Relaxed structures from a DFT study of CF3CHO adsorbed on Ir(111) precovered with 2.9 I per nm²

They can include metastable forms and reference structures, such as a clean host or a free molecule. Learned potentials proposed many of the starting structures, and made any amorphous part.

A slab (C2F3HI3Ir96O), relaxed in rev-vdW-DF2 with the first 64 atoms held:
106
Lattice="10.9144 0 0 -5.4572 9.4522 0 0 0 27.5" pbc="T T F"
Ir 1.364 0.788 6
Ir 4.093 0.788 6
Ir 6.822 0.788 6
Ir 9.55 0.788 6
Ir 0 3.151 6
Ir 2.729 3.151 6
Ir 5.457 3.151 6
Ir 8.186 3.151 6
Ir -1.364 5.514 6
Ir 1.364 5.514 6
Ir 4.093 5.514 6
Ir 6.822 5.514 6
Ir -2.729 7.877 6
Ir 0 7.877 6
Ir 2.729 7.877 6
Ir 5.457 7.877 6
Ir 0 0 8.228
Ir 2.729 0 8.228
Ir 5.457 0 8.228
Ir 8.186 0 8.228
Ir -1.364 2.363 8.228
Ir 1.364 2.363 8.228
Ir 4.093 2.363 8.228
Ir 6.822 2.363 8.228
Ir -2.729 4.726 8.228
Ir 0 4.726 8.228
Ir 2.729 4.726 8.228
Ir 5.457 4.726 8.228
Ir -4.093 7.089 8.228
Ir -1.364 7.089 8.228
Ir 1.364 7.089 8.228
Ir 4.093 7.089 8.228
Ir 0 1.575 10.456
Ir 2.729 1.575 10.456
Ir 5.457 1.575 10.456
Ir 8.186 1.575 10.456
Ir -1.364 3.938 10.456
Ir 1.364 3.938 10.456
Ir 4.093 3.938 10.456
Ir 6.822 3.938 10.456
Ir -2.729 6.301 10.456
Ir 0 6.301 10.456
Ir 2.729 6.301 10.456
Ir 5.457 6.301 10.456
Ir -4.093 8.665 10.456
Ir -1.364 8.665 10.456
Ir 1.364 8.665 10.456
Ir 4.093 8.665 10.456
Ir 1.364 0.788 12.684
Ir 4.093 0.788 12.684
Ir 6.822 0.788 12.684
Ir 9.55 0.788 12.684
Ir 0 3.151 12.684
Ir 2.729 3.151 12.684
Ir 5.457 3.151 12.684
Ir 8.186 3.151 12.684
Ir -1.364 5.514 12.684
Ir 1.364 5.514 12.684
Ir 4.093 5.514 12.684
Ir 6.822 5.514 12.684
Ir -2.729 7.877 12.684
Ir 0 7.877 12.684
Ir 2.729 7.877 12.684
Ir 5.457 7.877 12.684
Ir 5.462 0.004 14.892
Ir -1.36 2.361 14.875
Ir 4.098 2.36 14.901
Ir 0.01 4.724 14.891
Ir 2.731 4.724 14.892
Ir 5.462 4.72 14.898
Ir 8.184 4.727 14.884
Ir -4.09 7.089 14.893
Ir 1.376 7.088 14.892
Ir 4.102 7.073 14.939
Ir 2.738 9.443 14.901
Ir 5.45 9.446 14.893
Ir -2.729 9.451 14.901
Ir 1.359 2.346 14.979
Ir 6.841 2.349 14.973
Ir -1.354 7.088 14.961
Ir -1.354 3.953 17.044
Ir -0.018 1.596 17.126
Ir 2.701 1.585 17.113
Ir 5.507 1.583 17.108
Ir 8.222 1.601 17.12
Ir 1.375 3.908 17.107
Ir 4.099 3.938 17.061
Ir 6.834 3.907 17.1
Ir -2.694 6.318 17.1
Ir -0.009 6.319 17.107
Ir 2.767 6.324 17.096
Ir 5.44 6.319 17.1
Ir -1.354 8.636 17.104
Ir -4.096 8.67 17.057
Ir 1.378 8.668 17.055
Ir 4.115 8.645 17.184
O 9.499 1.373 18.866
C 3.953 9.43 19.12
I 4.108 0.791 19.335
I 1.381 5.516 19.342
I 6.852 5.475 19.325
H 2.948 9.202 19.524
F -4.678 9.106 19.936
C 4.91 9.026 20.234
F 4.658 7.745 20.616
F 10.184 0.356 21.333

A slab (C2F3HI3Ir96O), relaxed in rev-vdW-DF2 with the first 64 atoms held:
106
Lattice="10.9144 0 0 -5.4572 9.4522 0 0 0 27.5" pbc="T T F"
Ir 1.364 0.788 6
Ir 4.093 0.788 6
Ir 6.822 0.788 6
Ir 9.55 0.788 6
Ir 0 3.151 6
Ir 2.729 3.151 6
Ir 5.457 3.151 6
Ir 8.186 3.151 6
Ir -1.364 5.514 6
Ir 1.364 5.514 6
Ir 4.093 5.514 6
Ir 6.822 5.514 6
Ir -2.729 7.877 6
Ir 0 7.877 6
Ir 2.729 7.877 6
Ir 5.457 7.877 6
Ir 0 0 8.228
Ir 2.729 0 8.228
Ir 5.457 0 8.228
Ir 8.186 0 8.228
Ir -1.364 2.363 8.228
Ir 1.364 2.363 8.228
Ir 4.093 2.363 8.228
Ir 6.822 2.363 8.228
Ir -2.729 4.726 8.228
Ir 0 4.726 8.228
Ir 2.729 4.726 8.228
Ir 5.457 4.726 8.228
Ir -4.093 7.089 8.228
Ir -1.364 7.089 8.228
Ir 1.364 7.089 8.228
Ir 4.093 7.089 8.228
Ir 0 1.575 10.456
Ir 2.729 1.575 10.456
Ir 5.457 1.575 10.456
Ir 8.186 1.575 10.456
Ir -1.364 3.938 10.456
Ir 1.364 3.938 10.456
Ir 4.093 3.938 10.456
Ir 6.822 3.938 10.456
Ir -2.729 6.301 10.456
Ir 0 6.301 10.456
Ir 2.729 6.301 10.456
Ir 5.457 6.301 10.456
Ir -4.093 8.665 10.456
Ir -1.364 8.665 10.456
Ir 1.364 8.665 10.456
Ir 4.093 8.665 10.456
Ir 1.364 0.788 12.684
Ir 4.093 0.788 12.684
Ir 6.822 0.788 12.684
Ir 9.55 0.788 12.684
Ir 0 3.151 12.684
Ir 2.729 3.151 12.684
Ir 5.457 3.151 12.684
Ir 8.186 3.151 12.684
Ir -1.364 5.514 12.684
Ir 1.364 5.514 12.684
Ir 4.093 5.514 12.684
Ir 6.822 5.514 12.684
Ir -2.729 7.877 12.684
Ir 0 7.877 12.684
Ir 2.729 7.877 12.684
Ir 5.457 7.877 12.684
Ir 0.003 0.001 14.895
Ir 5.455 0.004 14.892
Ir -1.359 2.375 14.892
Ir 1.381 2.37 14.94
Ir 4.097 2.362 14.893
Ir 6.813 2.382 14.942
Ir -2.72 4.721 14.874
Ir -0.007 4.716 14.909
Ir 2.723 4.726 14.898
Ir 5.464 4.738 14.918
Ir -4.085 7.086 14.902
Ir 1.358 7.081 14.888
Ir 4.088 7.081 14.909
Ir -2.737 9.441 14.924
Ir 2.743 9.45 14.91
Ir -1.368 7.08 14.976
Ir -0.006 1.585 17.073
Ir 2.706 1.589 17.107
Ir 5.504 1.596 17.099
Ir 8.2 1.558 17.058
Ir 1.377 3.898 17.111
Ir 4.114 3.934 17.064
Ir 6.845 3.939 17.128
Ir -2.711 6.258 17.111
Ir -0.009 6.321 17.099
Ir 2.754 6.312 17.078
Ir 5.442 6.268 17.076
Ir -1.348 8.629 17.111
Ir -4.074 8.677 17.09
Ir 1.386 8.674 17.063
Ir 4.056 8.699 17.105
Ir -1.349 3.89 17.177
O 7.648 4.974 18.87
C -2.018 4.341 19.116
I 4.128 0.803 19.329
I 1.497 5.517 19.341
I 5.471 7.867 19.308
H -1.335 5.082 19.567
F 7.888 2.255 19.9
C 8.758 3.257 20.184
F -0.949 2.691 20.439
F 8.325 3.809 21.354

A slab (C2F3HI3Ir96O), relaxed in rev-vdW-DF2 with the first 64 atoms held:
106
Lattice="10.9144 0 0 -5.4572 9.4522 0 0 0 27.5" pbc="T T F"
Ir 1.364 0.788 6
Ir 4.093 0.788 6
Ir 6.822 0.788 6
Ir 9.55 0.788 6
Ir 0 3.151 6
Ir 2.729 3.151 6
Ir 5.457 3.151 6
Ir 8.186 3.151 6
Ir -1.364 5.514 6
Ir 1.364 5.514 6
Ir 4.093 5.514 6
Ir 6.822 5.514 6
Ir -2.729 7.877 6
Ir 0 7.877 6
Ir 2.729 7.877 6
Ir 5.457 7.877 6
Ir 0 0 8.228
Ir 2.729 0 8.228
Ir 5.457 0 8.228
Ir 8.186 0 8.228
Ir -1.364 2.363 8.228
Ir 1.364 2.363 8.228
Ir 4.093 2.363 8.228
Ir 6.822 2.363 8.228
Ir -2.729 4.726 8.228
Ir 0 4.726 8.228
Ir 2.729 4.726 8.228
Ir 5.457 4.726 8.228
Ir -4.093 7.089 8.228
Ir -1.364 7.089 8.228
Ir 1.364 7.089 8.228
Ir 4.093 7.089 8.228
Ir 0 1.575 10.456
Ir 2.729 1.575 10.456
Ir 5.457 1.575 10.456
Ir 8.186 1.575 10.456
Ir -1.364 3.938 10.456
Ir 1.364 3.938 10.456
Ir 4.093 3.938 10.456
Ir 6.822 3.938 10.456
Ir -2.729 6.301 10.456
Ir 0 6.301 10.456
Ir 2.729 6.301 10.456
Ir 5.457 6.301 10.456
Ir -4.093 8.665 10.456
Ir -1.364 8.665 10.456
Ir 1.364 8.665 10.456
Ir 4.093 8.665 10.456
Ir 1.364 0.788 12.684
Ir 4.093 0.788 12.684
Ir 6.822 0.788 12.684
Ir 9.55 0.788 12.684
Ir 0 3.151 12.684
Ir 2.729 3.151 12.684
Ir 5.457 3.151 12.684
Ir 8.186 3.151 12.684
Ir -1.364 5.514 12.684
Ir 1.364 5.514 12.684
Ir 4.093 5.514 12.684
Ir 6.822 5.514 12.684
Ir -2.729 7.877 12.684
Ir 0 7.877 12.684
Ir 2.729 7.877 12.684
Ir 5.457 7.877 12.684
Ir 8.184 0 14.917
Ir 1.373 2.351 14.896
Ir 4.091 2.358 14.891
Ir 6.833 2.358 14.886
Ir 9.551 2.354 14.891
Ir -2.718 4.735 14.906
Ir 0.008 4.706 14.933
Ir 2.732 4.725 14.896
Ir -4.088 7.09 14.886
Ir -1.364 7.106 14.927
Ir 1.366 7.102 14.893
Ir 4.101 7.079 14.898
Ir -5.445 9.445 14.909
Ir 0.008 9.45 14.895
Ir 5.464 4.718 14.954
Ir -2.71 9.446 14.962
Ir 5.466 1.584 17.038
Ir 0.003 1.549 17.065
Ir 2.744 1.538 17.1
Ir 8.19 1.516 17.086
Ir -1.319 3.942 17.104
Ir 6.806 3.93 17.094
Ir 1.347 3.95 17.102
Ir 4.122 3.953 17.099
Ir -2.705 6.295 17.094
Ir 0.026 6.269 17.051
Ir 2.729 6.319 17.066
Ir 5.434 6.299 17.119
Ir -4.114 8.683 17.112
Ir 4.074 8.658 17.07
Ir -1.311 8.647 17.151
Ir 1.365 8.633 17.228
O -0.814 8.558 19.104
C 0.56 8.748 19.195
I 2.733 3.137 19.322
I 8.21 3.106 19.326
I -4.065 7.116 19.334
H 6.26 0.325 19.538
F 0.886 6.495 20.026
C 1.135 7.811 20.257
F 2.477 7.961 20.386
F 0.59 8.093 21.476

A slab (C2F3HI3Ir96O), relaxed in rev-vdW-DF2 with the first 64 atoms held:
106
Lattice="10.9144 0 0 -5.4572 9.4522 0 0 0 27.5" pbc="T T F"
Ir 1.364 0.788 6
Ir 4.093 0.788 6
Ir 6.822 0.788 6
Ir 9.55 0.788 6
Ir 0 3.151 6
Ir 2.729 3.151 6
Ir 5.457 3.151 6
Ir 8.186 3.151 6
Ir -1.364 5.514 6
Ir 1.364 5.514 6
Ir 4.093 5.514 6
Ir 6.822 5.514 6
Ir -2.729 7.877 6
Ir 0 7.877 6
Ir 2.729 7.877 6
Ir 5.457 7.877 6
Ir 0 0 8.228
Ir 2.729 0 8.228
Ir 5.457 0 8.228
Ir 8.186 0 8.228
Ir -1.364 2.363 8.228
Ir 1.364 2.363 8.228
Ir 4.093 2.363 8.228
Ir 6.822 2.363 8.228
Ir -2.729 4.726 8.228
Ir 0 4.726 8.228
Ir 2.729 4.726 8.228
Ir 5.457 4.726 8.228
Ir -4.093 7.089 8.228
Ir -1.364 7.089 8.228
Ir 1.364 7.089 8.228
Ir 4.093 7.089 8.228
Ir 0 1.575 10.456
Ir 2.729 1.575 10.456
Ir 5.457 1.575 10.456
Ir 8.186 1.575 10.456
Ir -1.364 3.938 10.456
Ir 1.364 3.938 10.456
Ir 4.093 3.938 10.456
Ir 6.822 3.938 10.456
Ir -2.729 6.301 10.456
Ir 0 6.301 10.456
Ir 2.729 6.301 10.456
Ir 5.457 6.301 10.456
Ir -4.093 8.665 10.456
Ir -1.364 8.665 10.456
Ir 1.364 8.665 10.456
Ir 4.093 8.665 10.456
Ir 1.364 0.788 12.684
Ir 4.093 0.788 12.684
Ir 6.822 0.788 12.684
Ir 9.55 0.788 12.684
Ir 0 3.151 12.684
Ir 2.729 3.151 12.684
Ir 5.457 3.151 12.684
Ir 8.186 3.151 12.684
Ir -1.364 5.514 12.684
Ir 1.364 5.514 12.684
Ir 4.093 5.514 12.684
Ir 6.822 5.514 12.684
Ir -2.729 7.877 12.684
Ir 0 7.877 12.684
Ir 2.729 7.877 12.684
Ir 5.457 7.877 12.684
Ir 2.732 0.005 14.894
Ir 5.465 0.002 14.896
Ir -1.359 2.372 14.901
Ir 4.1 2.365 14.914
Ir -2.724 4.723 14.884
Ir 0.015 4.716 14.906
Ir 2.733 4.721 14.886
Ir 5.45 4.713 14.899
Ir -4.079 7.081 14.907
Ir -1.354 7.099 14.916
Ir 1.369 7.074 14.926
Ir 4.09 7.088 14.901
Ir 2.741 9.442 14.897
Ir 5.448 9.444 14.892
Ir 1.356 2.34 14.972
Ir 6.842 2.336 14.958
Ir -0.016 1.582 17.129
Ir 2.696 1.565 17.099
Ir 5.521 1.584 17.116
Ir 8.213 1.601 17.128
Ir -1.367 3.933 17.072
Ir 1.378 3.926 17.107
Ir 6.814 3.945 17.069
Ir 4.133 3.953 17.103
Ir -2.777 6.322 17.101
Ir 0.033 6.331 17.096
Ir 2.743 6.331 17.108
Ir 5.478 6.308 17.058
Ir -1.355 8.643 17.084
Ir -4.097 8.65 17.058
Ir 1.384 8.659 17.063
Ir 4.121 8.633 17.165
O 9.518 1.335 18.87
C 3.981 9.388 19.11
I 4.12 0.753 19.323
I -1.406 5.485 19.315
I 2.762 4.739 19.355
H 2.984 9.148 19.526
F -4.64 9.233 19.924
C 4.968 8.966 20.192
F 4.867 7.635 20.436
F 10.146 0.154 21.364

A slab (C2F3HI3Ir96O), relaxed in rev-vdW-DF2 with the first 64 atoms held:
106
Lattice="10.9144 0 0 -5.4572 9.4522 0 0 0 27.5" pbc="T T F"
Ir 1.364 0.788 6
Ir 4.093 0.788 6
Ir 6.822 0.788 6
Ir 9.55 0.788 6
Ir 0 3.151 6
Ir 2.729 3.151 6
Ir 5.457 3.151 6
Ir 8.186 3.151 6
Ir -1.364 5.514 6
Ir 1.364 5.514 6
Ir 4.093 5.514 6
Ir 6.822 5.514 6
Ir -2.729 7.877 6
Ir 0 7.877 6
Ir 2.729 7.877 6
Ir 5.457 7.877 6
Ir 0 0 8.228
Ir 2.729 0 8.228
Ir 5.457 0 8.228
Ir 8.186 0 8.228
Ir -1.364 2.363 8.228
Ir 1.364 2.363 8.228
Ir 4.093 2.363 8.228
Ir 6.822 2.363 8.228
Ir -2.729 4.726 8.228
Ir 0 4.726 8.228
Ir 2.729 4.726 8.228
Ir 5.457 4.726 8.228
Ir -4.093 7.089 8.228
Ir -1.364 7.089 8.228
Ir 1.364 7.089 8.228
Ir 4.093 7.089 8.228
Ir 0 1.575 10.456
Ir 2.729 1.575 10.456
Ir 5.457 1.575 10.456
Ir 8.186 1.575 10.456
Ir -1.364 3.938 10.456
Ir 1.364 3.938 10.456
Ir 4.093 3.938 10.456
Ir 6.822 3.938 10.456
Ir -2.729 6.301 10.456
Ir 0 6.301 10.456
Ir 2.729 6.301 10.456
Ir 5.457 6.301 10.456
Ir -4.093 8.665 10.456
Ir -1.364 8.665 10.456
Ir 1.364 8.665 10.456
Ir 4.093 8.665 10.456
Ir 1.364 0.788 12.684
Ir 4.093 0.788 12.684
Ir 6.822 0.788 12.684
Ir 9.55 0.788 12.684
Ir 0 3.151 12.684
Ir 2.729 3.151 12.684
Ir 5.457 3.151 12.684
Ir 8.186 3.151 12.684
Ir -1.364 5.514 12.684
Ir 1.364 5.514 12.684
Ir 4.093 5.514 12.684
Ir 6.822 5.514 12.684
Ir -2.729 7.877 12.684
Ir 0 7.877 12.684
Ir 2.729 7.877 12.684
Ir 5.457 7.877 12.684
Ir 8.189 0.003 14.887
Ir 1.347 2.345 14.917
Ir 4.114 2.367 14.931
Ir 6.836 2.365 14.894
Ir -2.721 4.726 14.906
Ir 0 4.722 14.891
Ir 2.735 4.72 14.891
Ir 5.465 4.733 14.892
Ir -1.363 7.088 14.893
Ir 4.107 7.086 14.889
Ir -2.743 9.442 14.894
Ir 0 9.448 14.897
Ir 5.461 9.443 14.898
Ir -1.351 2.353 14.962
Ir -4.083 7.087 14.95
Ir 1.371 7.083 14.96
Ir 4.086 8.652 17.041
Ir 2.759 1.58 17.05
Ir 5.435 1.584 17.101
Ir 8.225 1.581 17.096
Ir -1.35 3.905 17.099
Ir 1.378 3.922 17.058
Ir 4.1 3.897 17.103
Ir 6.829 3.937 17.06
Ir -2.749 6.331 17.11
Ir 0.034 6.312 17.103
Ir 2.714 6.306 17.107
Ir 5.494 6.327 17.094
Ir 1.367 8.63 17.1
Ir -1.378 8.674 17.064
Ir 0.04 1.564 17.163
Ir -4.069 8.696 17.249
O 0.274 1.144 19.113
C -4.575 9.348 19.212
I 6.836 0.793 19.324
I -1.341 5.462 19.321
I 4.105 5.494 19.335
H 5.629 8.58 19.585
F 2.93 0.93 19.992
C -3.469 9.441 20.264
F -2.824 8.256 20.434
F 1.459 0.316 21.476
